Q: What does r²SCAN give for SrSe2O5 (space group P-1, No. 2)?
A: The energy separation between the two highest valence bands is 0.02 eV.

Q: What does r²SCAN give for Ag2PS3 (space group P212121, No. 19)?
A: The energy separation between the two highest valence bands is 0.00 eV.

Task: estimate the r²SCAN result for RbAcCr2O8 (space group P-3m1, No. 164).
Answer: energy separation between the two highest valence bands 0.00 eV

Task: estimate the r2SCAN+rVV10 result for CuAlIBr3 (space group P1, No. 1).
Answer: energy separation between the two highest valence bands 0.00 eV

Task: estimate the r²SCAN result for LaBiO3 (space group P21/c, No. 14).
Answer: energy separation between the two highest valence bands 0.00 eV

Q: What does r²SCAN give for KLi3O2 (space group P21/c)?
A: The energy separation between the two highest valence bands is 0.01 eV.

Task: estimate the r²SCAN result for Sc3VO7 (space group C2221, No. 20).
Answer: energy separation between the two highest valence bands 0.17 eV

Q: What does r²SCAN give for TlV3O6(SeO3)2 (space group P63, No. 173)?
A: The energy separation between the two highest valence bands is 0.00 eV.

Task: estimate the r²SCAN result for Hg2Ta2O7 pyrochlore.
Answer: energy separation between the two highest valence bands 0.00 eV

Task: estimate the r2SCAN+rVV10 result for BaP2 (space group Pc, No. 7).
Answer: energy separation between the two highest valence bands 0.04 eV

Q: What does r²SCAN give for Ba2Cu2ZrS5 (space group C2/m, No. 12)?
A: The energy separation between the two highest valence bands is 0.06 eV.

Task: estimate the r²SCAN result for Ra2CeO4 (space group Pbam, No. 55).
Answer: energy separation between the two highest valence bands 0.00 eV

Q: What does r2SCAN+rVV10 give for Ag3(AsF6)F2 (space group C222, No. 21)?
A: The energy separation between the two highest valence bands is 0.22 eV.

Q: What does r²SCAN give for K4Nb8SiO18(PO4)4 (space group P-4m2, No. 115)?
A: The energy separation between the two highest valence bands is 0.05 eV.

Q: What does r²SCAN give for LiBe2AlSe4 (space group I-42m, No. 121)?
A: The energy separation between the two highest valence bands is 0.00 eV.

Task: estimate the r²SCAN result for Pd2As2O7 (space group C2/m).
Answer: energy separation between the two highest valence bands 0.15 eV